DFT results

At the r2SCAN+rVV10 level, monoclinic BaSe2F10 [#15] shows a shear modulus of 14.1 GPa, a Young's modulus of 36.6 GPa, a Poisson ratio of 0.30, a density of 4.46 g/cm³, a hydrostatic bulk modulus of 29.1 GPa and a universal anisotropy index of 0.90. According to r2SCAN+U, monoclinic CaMnAl4SiO20P3H5 [#12] has a shear modulus of 68.6 GPa, a Young's modulus of 170 GPa, a Poisson ratio of 0.24, a density of 3.27 g/cm³, a hydrostatic bulk modulus of 109 GPa and a universal anisotropy index of 0.27. At the r2SCAN meta-GGA level, monoclinic Y6As2P3Se [#12] shows a shear modulus of 61.5 GPa, a Young's modulus of 149 GPa, a Poisson ratio of 0.21, a density of 5.00 g/cm³, a hydrostatic bulk modulus of 87.2 GPa and a universal anisotropy index of 0.43. At the r2SCAN meta-GGA level, monoclinic In2Sr3 [#15] shows a shear modulus of 13.3 GPa, a Young's modulus of 34.2 GPa, a Poisson ratio of 0.28, a density of 4.42 g/cm³, a hydrostatic bulk modulus of 25.8 GPa and a universal anisotropy index of 1.9. At the r2SCAN meta-GGA level, trigonal Zn6Cu2Ir [#164] shows a shear modulus of 34.4 GPa, a Young's modulus of 94.8 GPa, a Poisson ratio of 0.38, a density of 9.88 g/cm³, a hydrostatic bulk modulus of 129 GPa and a universal anisotropy index of 11. According to r2SCAN meta-GGA, tetragonal Sc5PSe4 [#87] has a shear modulus of 50.0 GPa, a Young's modulus of 125 GPa, a Poisson ratio of 0.25, a density of 4.71 g/cm³, a hydrostatic bulk modulus of 83.5 GPa and a universal anisotropy index of 0.52. According to r2SCAN meta-GGA, ZrVAl [Imma] has a shear modulus of 69.7 GPa, a Young's modulus of 173 GPa, a Poisson ratio of 0.24, a density of 5.23 g/cm³, a hydrostatic bulk modulus of 112 GPa and a universal anisotropy index of 0.24. According to r2SCAN meta-GGA, rhombohedral RhIrB2O6 [#148] has a shear modulus of 114 GPa, a Young's modulus of 294 GPa, a Poisson ratio of 0.29, a density of 7.52 g/cm³, a hydrostatic bulk modulus of 223 GPa and a universal anisotropy index of 1.3. At the r2SCAN meta-GGA level, orthorhombic AuCuLa2 [#38] shows a shear modulus of 13.2 GPa, a Young's modulus of 37.0 GPa, a Poisson ratio of 0.40, a density of 8.41 g/cm³, a hydrostatic bulk modulus of 60.3 GPa and a universal anisotropy index of 3.4. At the r2SCAN meta-GGA level, orthorhombic Pd5BaSi3 [#63] shows a shear modulus of 44.5 GPa, a Young's modulus of 119 GPa, a Poisson ratio of 0.34, a density of 7.80 g/cm³, a hydrostatic bulk modulus of 124 GPa and a universal anisotropy index of 1.0. According to r2SCAN meta-GGA, orthorhombic Al3NiLa [#62] has a shear modulus of 55.7 GPa, a Young's modulus of 137 GPa, a Poisson ratio of 0.23, a density of 4.94 g/cm³, a hydrostatic bulk modulus of 83.2 GPa and a universal anisotropy index of 0.24. At the r2SCAN meta-GGA level, GaTaO4 [C2/m] shows a shear modulus of 59.0 GPa, a Young's modulus of 160 GPa, a Poisson ratio of 0.36, a density of 6.98 g/cm³, a hydrostatic bulk modulus of 188 GPa and a universal anisotropy index of 0.40.